First-principles data

* HgCd2SSe2 (Cmc21): MS1 harmonic average of the effective mass of holes over crystal directions 0.208 mₑ
* Bi2SeS3 (Cm): r²SCAN+D3(BJ) harmonic average of the effective mass of holes over crystal directions 0.323 mₑ, energy of mixing ΔE_mix (reference states: BiSe2 and BiS2, both in space group C2/m) 4.048 meV per atom
* NpLi3NaO5 (Cm): HISS harmonic average of the effective mass of holes over crystal directions 1.822 mₑ, maximum site-projected spin moment 0.936 μB, energy of mixing ΔE_mix (reference states: Na4NpO5 and Li4NpO5, both in space group I4/m) 29.91 meV per atom
* Ga4InAs5 (I-4m2): r²SCAN+rVV10 harmonic average of the effective mass of holes over crystal directions 0.106 mₑ
* SnSi4CGe4 (P1): DFT-r2SCAN harmonic average of the effective mass of holes over crystal directions 0.162 mₑ, energy of mixing ΔE_mix (reference states: Si5CGe4 and Sn5CGe4, both in space group I-4) 10.17 meV per atom
* orthorhombic stannous sulfide (Pnma): rev-vdW-DF2 harmonic average of the effective mass of holes over crystal directions 0.275 mₑ; vs experiment: hole mass = 0.95 m_e (orthorhombic, density-of-states)
* HfSnGeSiO8 (Imm2): DFT (LDA) harmonic average of the effective mass of holes over crystal directions 1.589 mₑ
* orthorhombic antiperovskite Sr3SiO: DFT-PBEsol (remark: doubtful: the gap is so narrow that the bands may be inverted) harmonic average of the effective mass of holes over crystal directions 0.149 mₑ
* Ag2BaSiSe2Te2 (Fmm2): DFT-PBEsol (remark: doubtful: the gap is so narrow that the bands may be inverted) harmonic average of the effective mass of holes over crystal directions 0.346 mₑ
* SnSrS2 (Pmn21): DFT-PBEsol (remark: doubtful) harmonic average of the effective mass of holes over crystal directions 0.183 mₑ
* PtTiSr2O6 (I4/m): DFT-r2SCAN (remark: doubtful) harmonic average of the effective mass of holes over crystal directions 1.835 mₑ
* Na2PdZnO4 (P2/m): HLE17 (remark: doubtful) harmonic average of the effective mass of holes over crystal directions 1.715 mₑ
* VMg5O6 (C2/m): LDA+U (remark: doubtful) harmonic average of the effective mass of holes over crystal directions 5.162 mₑ
* Ga5N3As2 (C2): DFT-HSE06 (remark: doubtful) harmonic average of the effective mass of holes over crystal directions 0.305 mₑ
* MgLi2SiSe3S (Cm): TASK (remark: doubtful) harmonic average of the effective mass of holes over crystal directions 1.144 mₑ
* LuY3Ca2O8 (Cm): DFT-r2SCAN (remark: doubtful) harmonic average of the effective mass of holes over crystal directions 1.479 mₑ
* InZnCsP2 (C2/m): r²SCAN+D3(BJ)-ATM harmonic average of the effective mass of holes over crystal directions 0.701 mₑ
* SrSbO2Cl (P21/m): r²SCAN+rVV10 harmonic average of the effective mass of holes over crystal directions 1.331 mₑ
* Bi2Sb2STe5 (Cm), atomically thin sheet, 1L: rev-vdW-DF2 harmonic average of the effective mass of holes over crystal directions 0.443 mₑ
* HgCdMg2Se4 (P3m1): N12 harmonic average of the effective mass of holes over crystal directions 0.218 mₑ
* Zn3Mg2S3Te2 (R3m): r²SCAN+SOC harmonic average of the effective mass of holes over crystal directions 0.299 mₑ
* AgGaP2S6 (C2), sheet, 1 layer: DFT (LDA) harmonic average of the effective mass of holes over crystal directions 0.712 mₑ
* K2CdSbH (P21/m): DFT-r2SCAN (remark: doubtful) harmonic average of the effective mass of holes over crystal directions 0.433 mₑ
* Cd3ZnMg4Te8 (C2): SCAN+rVV10 harmonic average of the effective mass of holes over crystal directions 0.329 mₑ